Computed values

Mg₁₁Ba₂Tl₂Sb₂F₃₄ [P-1]; r2SCAN; lattice thermal conductivity along a at 300 K by the Boltzmann equation in r2SCAN: 1.25 W/(m K); lattice thermal conductivity along b at 300 K by the Boltzmann equation in r2SCAN: 1.31 W/(m K); lattice thermal conductivity along c at 300 K by the Boltzmann equation in r2SCAN: 1.17 W/(m K); free path beyond which half of the heat is carried at 300 K by the Boltzmann equation in r2SCAN: 10.5 nm; mean lattice thermal conductivity with one isotope of each element at 300 K by the Boltzmann equation in r2SCAN: 1.23 W/(m K); share of the heat-carrying phonons' scattering that is by four-phonon collisions at 300 K by the Boltzmann equation in r2SCAN: 13.0 %